Calculations on PH3 on fluorinated cubic bixbyite In2O3(111) with F_br at 3.4 nm⁻² (coverage 0.56 per nm², intact) with r²SCAN+rVV10 yield a shortest bond from adsorbate P to surface In of 2.73 Å and a largest adsorption-induced change in P-H bond length of -0.015 Å.